First-principles data

InPdLu [P-62m], without spin polarization; r2SCAN; energy of formation: -0.9 eV/atom
Ru2YB2 [I4/mmm]; r2SCAN; energy of formation: -0.6 eV/atom
LiFeRuO4 [Imma]; r2SCAN; energy of formation: -1.6 eV/atom
MoPdBa2O6 [Fm-3m]; r2SCAN+U; energy of formation: -2.3 eV/atom
PNH3F [P21/c]; r2SCAN+D4; energy of formation: -0.7 eV/atom
TiKF5 [Imm2]; r2SCAN; energy of formation: -3.6 eV/atom
Si2O3Br2 [Cmcm]; r2SCAN+rVV10; energy of formation: -2.2 eV/atom
LuSbTe [P4/nmm]; r2SCAN+rVV10; energy of formation: -0.7 eV/atom
Ni5Lu [P6/mmm]; PBE; energy of formation: -0.3 eV/atom
MgCa [Pm-3m], without spin polarization; PBE; energy of formation: -0.1 eV/atom
LiBeBN2 [Cmme]; r2SCAN; energy of formation: -1.1 eV/atom
LuLiSi2N4 [Pc]; r2SCAN; energy of formation: -1.5 eV/atom
Ag3O [P-31m]; PBE; energy of formation: 0.0 eV/atom
magnesium perchlorate [P21/c]; r2SCAN; energy of formation: -0.5 eV/atom; vs measured: formation enthalpy = -588.3 kJ/mol (298 K)
HfRb2O3 [C2/m]; r2SCAN; energy of formation: -2.6 eV/atom
LiLuTi2O6 [R3]; r2SCAN; energy of formation: -3.3 eV/atom
Ce2OBr [I-4m2]; r2SCAN+rVV10; energy of formation: -2.2 eV/atom
Pd4Nb5As4 [I4/m]; r2SCAN; energy of formation: -0.6 eV/atom
KCr2F5 [P21/m]; r2SCAN+U+rVV10; energy of formation: -2.7 eV/atom
TaI2Cl2 [Immm]; r2SCAN+rVV10; energy of formation: -1.1 eV/atom
Ac2Pm2AsS2F2 [R-3m]; r2SCAN+rVV10; energy of formation: -2.7 eV/atom
Tm4Ba3O9 [R3]; r2SCAN; energy of formation: -3.6 eV/atom
VAgCaO4 [Imma]; r2SCAN+U; energy of formation: -2.3 eV/atom
TlNd [I41/amd]; PBE; energy of formation: -0.3 eV/atom